DFT results

Within r2SCAN+rVV10, Rh$_2$GeS$_5$ (space group C2) is found to have a formation energy from the elements of -0.52 eV atom⁻¹.
Within r2SCAN+rVV10, Ge$_2$TeS$_6$ (space group P2$_1$) is found to have a formation energy from the elements of -0.22 eV atom⁻¹.
Within r2SCAN, BaSnSb$_2$S$_6$ (space group P2$_1$/c) is found to have a formation energy from the elements of -0.83 eV atom⁻¹.
Within r2SCAN, TaMoO$_4$ (space group P2/c) is found to have a formation energy from the elements of -2.56 eV atom⁻¹.
Within r2SCAN+U, CoPd$_2$ZrO$_6$ (space group P1) is found to have a formation energy from the elements of -1.68 eV atom⁻¹.
TiWS$_4$ (space group Cm) was studied in r2SCAN+rVV10, where its formation energy from the elements equals -1.18 eV atom⁻¹.
InAlSnO$_5$ (space group C2/m) was studied in r2SCAN+rVV10, where its formation energy from the elements equals -2.29 eV atom⁻¹.
Within r2SCAN+rVV10, Ti$_2$O$_3$(SO$_4$) (space group C2/m) is found to have a formation energy from the elements of -2.49 eV atom⁻¹.
Within r2SCAN, Ta$_6$GeBi (space group P4/nmm) is found to have a formation energy from the elements of -0.10 eV atom⁻¹.
Within r2SCAN, ScGe$_3$Te (space group P$\bar{3}$m1) is found to have a formation energy from the elements of -0.48 eV atom⁻¹.
Within r2SCAN, ZrTi$_2$Ru (space group F$\bar{4}$3m) is found to have a formation energy from the elements of -0.29 eV atom⁻¹.
Within r2SCAN, BaAu$_3$GaS$_4$ (space group P$\bar{1}$) is found to have a formation energy from the elements of -0.84 eV atom⁻¹.